First-principles data

Task: estimate the r²SCAN result for the barium zirconium oxide Ba6ZrO8 (#139).
Answer: formation energy -3.02 eV/atom

Q: What does r2SCAN+rVV10 give for barium triselenide (#113)?
A: The formation energy is -1.27 eV/atom.

Task: estimate the r²SCAN result for Mg2InN (P63/mmc).
Answer: formation energy -0.56 eV/atom

Task: estimate the r²SCAN result for ErFe8Al4 intermetallic (#139).
Answer: formation energy -0.18 eV/atom

Q: What does r²SCAN give for the holmium cadmium telluride Ho2CdTe4 (#227)?
A: The formation energy is -1.34 eV/atom.

Task: estimate the HSEsol result for CsEr2Cu3S5 (Cmcm).
Answer: formation energy -1.48 eV/atom

Q: What does r2SCAN+U give for the chromium titanium oxide CrTi2O5 (#2)?
A: The formation energy is -2.97 eV/atom.

Q: What does r²SCAN give for the scandium cobalt silicide Sc3CoSi3 (#12)?
A: The formation energy is -0.84 eV/atom.

Task: estimate the r²SCAN result for Na2ZnGeO4 (#10).
Answer: formation energy -1.80 eV/atom

Task: estimate the r²SCAN result for BaCu2GeSe4 (#152).
Answer: formation energy -0.85 eV/atom

Task: estimate the r2SCAN+rVV10 result for the scandium indium chloride ScIn2Cl5 (#15).
Answer: formation energy -1.76 eV/atom

Q: What does r2SCAN+D4 give for Sc2TeI2 (#166)?
A: The formation energy is -1.32 eV/atom.